- layered perovskite Nd$_{2}$Ti$_{2}$O$_{7}$: DFT-r2SCAN second-order elastic constant C$_{11}$ 319 GPa, second-order elastic constant C$_{12}$ 149 GPa, second-order elastic constant C$_{13}$ 114 GPa, second-order elastic constant C$_{22}$ 277 GPa, second-order elastic constant C$_{23}$ 86.3 GPa, second-order elastic constant C$_{33}$ 201 GPa
- NbNiP$_{2}$ (Pnma): DFT-r2SCAN second-order elastic constant C$_{44}$ 118 GPa, second-order elastic constant C$_{55}$ 86.2 GPa, second-order elastic constant C$_{66}$ 138 GPa
- C$_{4}$H$_{10}$CuN$_{12}$ (P2$_{1}$/c): r2SCAN+rVV10 second-order elastic constant C$_{46}$ 2.6 GPa
- Mg$_{3}$Rh$_{2}$ZnIn$_{3}$ (P$\bar{6}$2m): DFT-r2SCAN second-order elastic constant C$_{11}$ 152 GPa, second-order elastic constant C$_{12}$ 69.7 GPa, second-order elastic constant C$_{13}$ 59.0 GPa, second-order elastic constant C$_{33}$ 98.9 GPa, second-order elastic constant C$_{44}$ 30.1 GPa
- La$_{2}$Mo$_{3}$O$_{12}$ (P$\bar{4}$2$_{1}$m): DFT-r2SCAN second-order elastic constant C$_{11}$ 89.6 GPa, second-order elastic constant C$_{12}$ 37.5 GPa, second-order elastic constant C$_{13}$ 32.3 GPa, second-order elastic constant C$_{33}$ 81.8 GPa, second-order elastic constant C$_{44}$ 18.3 GPa, second-order elastic constant C$_{66}$ 22.4 GPa
- La5NiRe3O16 (P-1): r2SCAN+U second-order elastic constant C$_{44}$ 72.7 GPa, second-order elastic constant C$_{55}$ 71.6 GPa, second-order elastic constant C$_{66}$ 70.7 GPa, second-order elastic constant C$_{14}$ 6.8 GPa, second-order elastic constant C$_{15}$ 3.8 GPa, second-order elastic constant C$_{16}$ -14.9 GPa
- FeP$_{2}$O$_{7}$ (P2$_{1}$): r2SCAN+U second-order elastic constant C$_{46}$ -5.6 GPa
- PdPt$_{7}$ (Fm$\bar{3}$m): DFT-r2SCAN second-order elastic constant C$_{11}$ 314 GPa, second-order elastic constant C$_{12}$ 224 GPa, second-order elastic constant C$_{44}$ 72.4 GPa
- ZrTe3 (P21/m): r2SCAN+rVV10 second-order elastic constant C$_{11}$ 114 GPa, second-order elastic constant C$_{12}$ 9.5 GPa, second-order elastic constant C$_{13}$ 9.2 GPa, second-order elastic constant C$_{22}$ 79.1 GPa, second-order elastic constant C$_{23}$ 15.2 GPa, second-order elastic constant C$_{33}$ 48.3 GPa
- Ti$_{3}$CN$_{2}$ (Immm): DFT-r2SCAN second-order elastic constant C$_{11}$ 557 GPa, second-order elastic constant C$_{12}$ 135 GPa, second-order elastic constant C$_{13}$ 159 GPa, second-order elastic constant C$_{22}$ 600 GPa, second-order elastic constant C$_{23}$ 139 GPa, second-order elastic constant C$_{33}$ 548 GPa
- Nd$_{3}$ReO$_{7}$ (Cmcm): DFT-r2SCAN second-order elastic constant C$_{44}$ 56.1 GPa, second-order elastic constant C$_{55}$ 83.6 GPa, second-order elastic constant C$_{66}$ 72.1 GPa
- LaAgAuSi2 (I-4m2): DFT-r2SCAN second-order elastic constant C$_{11}$ 178 GPa, second-order elastic constant C$_{12}$ 56.6 GPa, second-order elastic constant C$_{13}$ 82.0 GPa, second-order elastic constant C$_{33}$ 181 GPa, second-order elastic constant C$_{44}$ 76.3 GPa, second-order elastic constant C$_{66}$ 46.8 GPa
- La$_{6}$SiAs$_{2}$S$_{3}$ (C2/m): r2SCAN+rVV10 second-order elastic constant C$_{46}$ -10.0 GPa
- Cs$_{8}$Ta$_{6}$O$_{19}$ (I4/m): DFT-r2SCAN second-order elastic constant C$_{16}$ 2.2 GPa
- BaFeRuAs$_{2}$ (I$\bar{4}$m2): DFT-r2SCAN second-order elastic constant C$_{11}$ 128 GPa, second-order elastic constant C$_{12}$ 34.9 GPa, second-order elastic constant C$_{13}$ 61.8 GPa, second-order elastic constant C$_{33}$ 97.7 GPa, second-order elastic constant C$_{44}$ 37.0 GPa, second-order elastic constant C$_{66}$ 38.1 GPa